Computed values

- InGaZnO4 (amorphous, low density, 5.53 g/cm³), Ga atom (bonded to 4 O; 3.72 Å from the defect) at interstitial H (charge -1; as a hydroxyl; nearest metals Zn at 2.6 Å, In at 2.8 Å, Ga at 2.9 Å, Ga at 2.9 Å and In at 3.1 Å): HSE06 on r²SCAN geometries (remark: such values missed their lab check; a learned potential made the glass; it may ionize in a larger cell; metals trap two of the electrons, and in HSE06 such forms are almost never as stable as charge +1; the sign means little, as η is near 1) nuclear quadrupole coupling constant C_Q of ⁷¹Ga -18.2 MHz